Simulation summary

With r2SCAN, we obtain for the Mössbauer hyperfine parameters of 99Ru in Ru4Zr5Sc (P4/mmm, no. 123) a ⟨δ⟩ relative to Ru metal of -0.03 mm/s.